Computed values

compound  symmetry  system  functional  result
WHfO₄  Cmmm, no. 65  under an applied pressure of 8 GPa  GGA-PBEsol  density of states within about 0.2 eV of the Fermi level 0.672 states/eV per atom
C16 Zr₂Ni  -  -  GGA-PBE  density of states within about 0.2 eV of the Fermi level 1.089 states/eV per atom
SrSnNbTiO₆  F4̄3m, no. 216  under an applied pressure of 2.5 GPa  GGA-PBEsol  density of states within about 0.2 eV of the Fermi level 0.262 states/eV per atom
LaScMn₂O₆  P3̄m1, no. 164  fixed LuScMn₂O₆ cell  GGA-PBE  density of states within about 0.2 eV of the Fermi level 0.111 states/eV per atom; spin polarisation near the Fermi level 24.56 %; largest spin moment on one atom 3.832 μB